r2SCAN run on La3Rh3Ga8 (C2/m, #12) finished: plasma energy = 2.71 eV, Fermi-surface rms average of v_F = 4.16 ×10⁵ m/s, electrical resistivity times electron MFP = 29.9 ×10⁻¹⁶ Ω m², lowest plasma frequency ω_p = 1.82 eV, ħω_p (max) = 3.62 eV, resistivity–mean free path product along the best axis = 17.2 ×10⁻¹⁶ Ω m²